Compound, Symmetry, Case, Theory, Remark, Result
ThNiPb, No. 216, "(110) surface plane, 13.9 Å thick layer", SevenNet-l3i5 (machine-learned potential), -, specific surface energy 1.02 J/m2
Mn2AuN, No. 166, -, GGA-PBEsol, without LO-TO splitting, highest-frequency Γ mode without LO–TO splitting 525 cm^-1
RbCuFCl2, No. 140, "(100) surface plane, 10.9 Å thick layer", r²SCAN, "doubtful: the k-mesh, or the interpolation on it, may be too coarse", electronic density of states near the Fermi level (within about 0.2 eV) 0.224 states/eV per atom
TaMo3, No. 129, "W_Ta defect, substituted fraction x = 1/8", r²SCAN, -, a-axis lattice constant 3.174 Å; c-axis lattice parameter 12.78 Å; mean distance between the dopant and its 8 nearest neighbours 2.765 Å; ΔV/V (per-atom volumes) -0.376 %
Ir2Cu3, R-3m, "(10-11) surface, 9.2 Å film", LDA, -, theoretical band gap 0.00 eV
Pt3Au2, -, "(0001) film, about 12 Å thick ({111} on the underlying cubic axes), with Cu for the outermost Pt", LDA, -, electron work function 4.99 eV
titanite-type CaGe2O5, C2/c, "K substituting for Ca, 1 in 4", r2SCAN+D3(BJ)-ATM, -, energy of substitution 5.59 eV
SrCuNiP2, No. 119, -, HSE, -, theoretical band gap 0.00 eV
Rb2MgZn2Se4, No. 12, -, r²SCAN, -, average volume per atom 26.5 Å³ per atom
cesium calcium bromide (CsCaBr3), No. 63, "(110) surface plane, 12.4 Å thick layer", r2SCAN+D3(BJ), -, specific surface energy 0.34 J/m2
YScB4, P6/mmm, "Hf substituting for Y, 1 in 9", rev-vdW-DF2, -, electronic density of states near the Fermi level (within about 0.4 eV) 0.307 states/eV per atom
LaYSbO4I, No. 139, -, GGA-PBEsol, -, average electron effective mass 0.40 m_e
Co6NiSi7, No. 12, "V_Co^{0} defect (site 1 of 3), vs. pure elements, 28 atoms/cell", PET-OMat-S (machine-learned potential), -, energy of formation 0.80 eV
Ca2Au6Sb, No. 164, -, r²SCAN, -, E_form -0.56 eV atom⁻¹
CuAl2-type Ta2Ni, I4/mcm, "(100) surface, 12.3 Å film", mBEEF, -, electron work function 3.67 eV
Y3Sc3P2As3Sb, No. 8, -, LDA, doubtful: it includes the strain energy of another functional's geometry, E_form -1.43 eV atom⁻¹